compound; case; functional; remark; result
amorphous HfO2 with 6.7×10¹⁴ OH/cm²; "tetrakis(dimethylamido)hafnium adsorbed on a full inhibitor layer of phenylphosphonic acid (bound by PhPO3H2 + OH* → PC6H5O3* + H* + H2O; 3.3 per nm²), 1.19 nm² surface unit cell, gas-phase pressure of 10 Pa"; transition-state theory on r2SCAN+rVV10; "not checked against measurements; one patch of a glass that a learned potential made; with estimated vibrations"; log10 of the equilibrium fractional coverage of the molecular (non-dissociated) precursor state at 250 °C, ignoring its reactions -6.3
clean (0001) facet of Ru; "bis(cyclopentadienyl)cobalt adsorbed on a full inhibitor layer of acetylacetone (enol) (bound by Hacac → C5H7O2* + ½ H2; 2.5 per nm²), less one molecule per cell,, 1.57 nm² surface unit cell, gas-phase pressure of 10 Pa"; transition-state theory on r2SCAN+rVV10; "not checked against measurements; with estimated vibrations"; log10 of the equilibrium fractional coverage of the molecular (non-dissociated) precursor state at 250 °C, ignoring its reactions -2.6
amorphous MoO3 with 4.1 OH per nm² (a model of molybdenum's native oxide); "H2O adsorbed on a full inhibitor layer of butanethiol (bound by BuSH + OH* → C4H9S* + H2O; 4.1 per nm²), 1.46 nm² cell, gas at 10 Pa"; transition-state theory on HSE06-D3(BJ)//r2SCAN+rVV10; "r2SCAN+rVV10 missed its lab check on layers' densities and losses; one patch of a glass that a learned potential made"; log10 of the equilibrium fractional coverage of the molecular (non-dissociated) precursor state at 250 °C, ignoring its reactions -4.7
bare (100) face of TiN; "Co(CO)3(NO) adsorbed on a full inhibitor layer of aniline (bound by aniline → C6H6N* + ½ H2; 4.5 per nm²), 1.78 nm² surface unit cell, gas-phase pressure of 10 Pa"; transition-state theory on optB88-vdW//r2SCAN+rVV10; "not checked against measurements; with estimated vibrations"; log10 of the equilibrium fractional coverage of the molecular (non-dissociated) precursor state at 250 °C, ignoring its reactions -9.9
hydroxylated monoclinic ZrO2(-111), with 4.5 bridging OH per nm², carrying the product of O-H* + MoCp2H2 → O-MoH2(C5H5)* + CpH; H2 adsorbed, 1.33 nm² cell, gas at 10 Pa; transition-state theory on rev-vdW-DF2//r2SCAN+rVV10; not checked against measurements; log10 of the equilibrium fractional coverage of the molecular (non-dissociated) precursor state at 250 °C, ignoring its reactions -8.2
amorphous Al2O3 with 7.2 OH per nm²; "MoCl5 adsorbed on a full inhibitor layer of pinacolborane (bound by HBpin + H* → BC6H12O2* + H2; 2.7 per nm²), less one molecule per cell,, 1.11 nm² cell, gas at 10 Pa"; transition-state theory on rev-vdW-DF2//r2SCAN+rVV10; "not checked against measurements; one patch of a glass that a learned potential made; the slab has a lower form; with estimated vibrations"; log10 of the equilibrium fractional coverage of the molecular (non-dissociated) precursor state at 400 °C, ignoring its reactions -7.3
Ru(0001) surface covered by disordered RuO2 with 3.8 OH/nm² (Ru native-oxide model); "bis(ethylcyclopentadienyl)ruthenium adsorbed on a full inhibitor layer of butanethiol (bound by BuSH + OH* → C4H9S* + H2O; 3.8 per nm²), 1.57 nm² surface unit cell, gas-phase pressure of 10 Pa"; transition-state theory on r2SCAN+rVV10; "not checked against measurements; one patch of a glass that a learned potential made; with estimated vibrations"; log10 of the equilibrium fractional coverage of the molecular (non-dissociated) precursor state at 250 °C, ignoring its reactions -8.2
clean (001) surface of C54-type TiSi2; "H2O adsorbed on a full inhibitor layer of trimethoxy(propyl)silane (bound by Si(nPr)(OMe)3 → SiC5H13O2* + CH3O*; 1.3 per nm²), 1.57 nm² surface unit cell, gas-phase pressure of 10 Pa"; transition-state theory on optB88-vdW//r2SCAN+rVV10; "r2SCAN+rVV10 missed its lab check on layers' densities and losses; the slab has a lower form"; log10 of the equilibrium fractional coverage of the molecular (non-dissociated) precursor state at 250 °C, ignoring its reactions -3.7